Simulation summary

r2SCAN+U predicts that MnCrO3 [#33] has an energy of formation of -2.12 eV per atom.
PBE gives ScMg5Pt6Sn3 [P3m1] an energy of formation of -0.79 eV per atom.